Computed values

1. NiFe4 (I4/mmm): PBEsol magnetic moment 2.25 μB/atom [experimental value: Fe0.8Ni0.2 (alloy): saturation moment per atom 2.22 μB]
2. HfMnGe (P-62m), (10-10) surface, 22.6 Å film: PBEsol (remark: doubtful) magnetic moment 0.67 μB/atom